monoclinic WTiTa2N2 (#11); SevenNet-0 (machine-learned potential); Hill-averaged shear modulus GH 78.20 GPa; Hill Young's modulus EH 212.8 GPa; Hill-averaged Poisson ratio 0.360; polycrystalline longitudinal sound velocity 5.139 km s⁻¹; isotropic aggregate VS 2.401 km s⁻¹; Debye temperature from elastic constants 345.1 K
Ca2MnZnO2SeS (P3m1); MACE-MPA-0 (machine-learned potential); Hill-averaged shear modulus GH 29.37 GPa; Hill Young's modulus EH 76.33 GPa; elastic stiffness c11 105.9 GPa; elastic stiffness c12 44.38 GPa; elastic stiffness c13 45.83 GPa; elastic stiffness c33 89.36 GPa
orthorhombic Cd4CoIrBa2 (#38); SevenNet-l3i5 (machine-learned potential); Hill-averaged shear modulus GH 13.93 GPa; Hill Young's modulus EH 36.55 GPa; Hill-averaged Poisson ratio 0.312; polycrystalline longitudinal sound velocity 2.594 km s⁻¹; isotropic aggregate VS 1.357 km s⁻¹; Debye temperature from elastic constants 151.1 K
monoclinic BaLi2GeS3Se (#8); PET-OMat-S (machine-learned potential); Hill-averaged shear modulus GH 20.29 GPa; Hill Young's modulus EH 51.46 GPa; Hill-averaged Poisson ratio 0.268; polycrystalline longitudinal sound velocity 4.299 km s⁻¹; isotropic aggregate VS 2.420 km s⁻¹; Debye temperature from elastic constants 278.2 K
orthorhombic RhIrMoW (#47); PET-OMat-S (machine-learned potential); Hill-averaged shear modulus GH 155.2 GPa; Hill Young's modulus EH 396.6 GPa; Hill-averaged Poisson ratio 0.278; polycrystalline longitudinal sound velocity 5.622 km s⁻¹; isotropic aggregate VS 3.118 km s⁻¹; Debye temperature from elastic constants 419.8 K
trigonal Sn3Cu2Ag7 (#156); PET-OMat-S (machine-learned potential); Hill-averaged shear modulus GH 6.66 GPa; Hill Young's modulus EH 19.41 GPa; elastic stiffness c11 84.40 GPa; elastic stiffness c12 82.17 GPa; elastic stiffness c13 49.81 GPa; elastic stiffness c33 127.7 GPa
orthorhombic Pb3BaO4 (#65); MACE-MPA-0 (machine-learned potential); Hill-averaged shear modulus GH 31.96 GPa; Hill Young's modulus EH 85.09 GPa; Hill-averaged Poisson ratio 0.331; polycrystalline longitudinal sound velocity 3.777 km s⁻¹; isotropic aggregate VS 1.898 km s⁻¹; Debye temperature from elastic constants 236.4 K
α-SnSe (Pnma); rev-vdW-DF2; Hill-averaged shear modulus GH 18.35 GPa; Hill Young's modulus EH 45.64 GPa; Hill-averaged Poisson ratio 0.243; vs expt.: shear modulus = 9.7 GPa (ultrasonic pulse echo), Young's modulus = 39 GPa (α), Poisson's ratio = 0.37 (ultrasonic pulse echo)
4H-Ge; PET-OMat-S (machine-learned potential); Hill-averaged shear modulus GH 41.10 GPa; Hill Young's modulus EH 98.45 GPa; elastic stiffness c11 113.2 GPa; elastic stiffness c12 31.02 GPa; elastic stiffness c13 17.96 GPa; elastic stiffness c33 128.1 GPa; vs expt.: Ge (Fd-3m): shear modulus = 54.8 GPa, Young's modulus = 138 GPa
tetragonal Cu4Ni3Mo (#115); PET-OMat-S (machine-learned potential); Hill-averaged shear modulus GH 52.63 GPa; Hill Young's modulus EH 143.5 GPa; elastic stiffness c11 220.8 GPa; elastic stiffness c12 142.8 GPa; elastic stiffness c13 161.8 GPa; elastic stiffness c33 205.3 GPa
tetragonal ordered Sr0.8Ca0.2O (#87); DFT (r2SCAN); Hill-averaged shear modulus GH 63.19 GPa; Hill Young's modulus EH 155.7 GPa; elastic stiffness c11 187.7 GPa; elastic stiffness c12 54.60 GPa; elastic stiffness c13 49.36 GPa
orthorhombic Al4NP2As (#25); GFN1-xTB (tight binding); Hill-averaged shear modulus GH 35.84 GPa; Hill Young's modulus EH 92.12 GPa; Hill-averaged Poisson ratio 0.285; estimated Vickers hardness (empirical correlation) 5.412 GPa; polycrystalline longitudinal sound velocity 6.477 km s⁻¹; isotropic aggregate VS 3.551 km s⁻¹
hexagonal Hf3YN4 (#194); PET-OMAD-S (machine-learned potential); Hill-averaged shear modulus GH 149.7 GPa; Hill Young's modulus EH 368.8 GPa; elastic stiffness c11 417.7 GPa; elastic stiffness c12 124.1 GPa; elastic stiffness c13 144.4 GPa; elastic stiffness c33 398.0 GPa
monoclinic Y3PS2 (#12), atomic ordering with C2/m symmetry; MACE-MPA-0 (machine-learned potential); Hill-averaged shear modulus GH 52.84 GPa; Hill Young's modulus EH 131.1 GPa; highest Gamma-point phonon wavenumber of the calculated cell 303.1 cm^-1; ΔE relative to the Immm configuration -4.800 meV atom⁻¹; Hill-averaged Poisson ratio 0.240; polycrystalline longitudinal sound velocity 5.803 km s⁻¹
tetragonal Ga2Ni4FeMn (#123); MACE-MPA-0 (machine-learned potential); Hill-averaged shear modulus GH 70.52 GPa; Hill Young's modulus EH 184.4 GPa; elastic stiffness c11 208.0 GPa; elastic stiffness c12 103.5 GPa; elastic stiffness c13 151.7 GPa; elastic stiffness c33 243.9 GPa
rhombohedral In6PAs5 (#146); GFN1-xTB (tight binding); Hill-averaged shear modulus GH 15.99 GPa; Hill Young's modulus EH 43.68 GPa; elastic stiffness c11 76.46 GPa; elastic stiffness c12 45.18 GPa; elastic stiffness c13 37.42 GPa; elastic stiffness c33 95.43 GPa
tetragonal AgTiHf (#129); MACE-MPA-0 (machine-learned potential); Hill-averaged shear modulus GH 48.82 GPa; Hill Young's modulus EH 129.3 GPa; total energy with respect to the I4mm structure 59.58 meV atom⁻¹; Hill-averaged Poisson ratio 0.324; polycrystalline longitudinal sound velocity 4.362 km s⁻¹; isotropic aggregate VS 2.225 km s⁻¹
trigonal B4P2AsSb (#156); DFT-PBEsol; Hill-averaged shear modulus GH 112.4 GPa; Hill Young's modulus EH 266.1 GPa; elastic stiffness c11 290.9 GPa; elastic stiffness c12 87.08 GPa; elastic stiffness c13 31.06 GPa; elastic stiffness c33 383.6 GPa
rhombohedral CdSb2S4 (#166); PET-MAD-S 1.6+D3(BJ) (machine-learned potential); Hill-averaged shear modulus GH 21.53 GPa; Hill Young's modulus EH 55.94 GPa; elastic stiffness c11 88.93 GPa; elastic stiffness c12 41.80 GPa; elastic stiffness c13 28.95 GPa; elastic stiffness c33 56.37 GPa
monoclinic Sn2HfS4Se2 (#8); PET-MAD-S 1.6+D3(BJ) (machine-learned potential); Hill-averaged shear modulus GH 20.10 GPa; Hill Young's modulus EH 50.41 GPa; Hill-averaged Poisson ratio 0.254
hexagonal PuCsCO5 (#194); DFT (r2SCAN); Hill-averaged shear modulus GH 22.44 GPa; Hill Young's modulus EH 55.10 GPa; elastic stiffness c11 107.7 GPa; elastic stiffness c12 41.81 GPa; elastic stiffness c13 16.67 GPa; elastic stiffness c33 25.14 GPa
tetragonal ZnLiRbTe2 (#119); PET-OMAD-S (machine-learned potential); Hill-averaged shear modulus GH 13.27 GPa; Hill Young's modulus EH 33.45 GPa; elastic stiffness c11 53.78 GPa; elastic stiffness c12 8.85 GPa; elastic stiffness c13 12.93 GPa; elastic stiffness c33 35.00 GPa
rhombohedral SnSc2ZnO6 (#146); rigid-ion Morse (force field); Hill-averaged shear modulus GH 85.54 GPa; Hill Young's modulus EH 220.5 GPa; elastic stiffness c11 305.1 GPa; elastic stiffness c12 126.4 GPa; elastic stiffness c13 110.2 GPa; elastic stiffness c33 269.1 GPa
CaPb2S3 (P-3m1); SevenNet-0 (machine-learned potential); Hill-averaged shear modulus GH 26.15 GPa; Hill Young's modulus EH 67.22 GPa; elastic stiffness c11 83.28 GPa; elastic stiffness c12 30.69 GPa; elastic stiffness c13 40.12 GPa; elastic stiffness c33 81.17 GPa